With HSE06 + spin-orbit coupling, we obtain for monoclinic SrSnS$_2$ (Cm, monoclinic) an undoped Seebeck coefficient at 600 K of -7 uV/K and an undoped Seebeck coefficient at 900 K of -18 uV/K.

Calculations on monoclinic AgAs$_2$ (P2$_1$/c, monoclinic) with r²SCAN + spin-orbit coupling (remark: The undoped crystal's own electrons and holes change the coefficient by 10 μV/K or more up to 10¹⁸ per cm³ at 600 K and up to 10¹⁹ at 900 K, and the second set's often at heavier doping and lower temperature too. Those values, of which some even have their sign reversed, hang on the gap, and on giving electrons and holes the same relaxation time. r2SCAN usually makes a gap too narrow. HSE06 gives these bands a gap of 0.95 eV) yield a Seebeck coefficient along the maximum-conductivity direction at zero doping and T = 300 K of -79 uV/K, a Seebeck coefficient along the maximum-conductivity direction at zero doping and T = 600 K of -153 uV/K, a Seebeck coefficient along the maximum-conductivity direction at zero doping and T = 900 K of -155 uV/K, an undoped Seebeck coefficient along the second-best conducting direction at 300 K of -268 uV/K, an undoped Seebeck coefficient along the second-best conducting direction at 600 K of -52 uV/K and an undoped Seebeck coefficient along the second-best conducting direction at 900 K of -5 uV/K.